First-principles data

[HSE06-D3(BJ) on r²SCAN+rVV10 geometries] parallel bilayer MoSi₂N₄, stacking halfway between AbBcBbA BcCaCcB and AbBcBbA CaAbAaC (sites lettered from the bottom, anions in capitals), at +4% biaxial strain, sites lettered from the bottom, anions in capitals (remark: not checked against measurements; sensitive to the layer spacing, which this method didn't relax): energy relative to AbBcBbA BcCaCcB stacking = 22.71 meV per unit cell
[r²SCAN+rVV10] parallel bilayer of WSi2N4 with its upper layer shifted 5/12 of the cell's long diagonal from AbBcBbA AbBcBbA stacking, at +2% biaxial strain, sites lettered from the bottom, anions in capitals, AbBcBbA BcCaCcB is at 1/3 (remark: not checked against measurements): energy relative to AbBcBbA BcCaCcB stacking = 8.23 meV per unit cell, interlayer spacing between the facing atomic planes = 3.036 Å, electrostatic potential step (vacuum above minus below) = 109.1 mV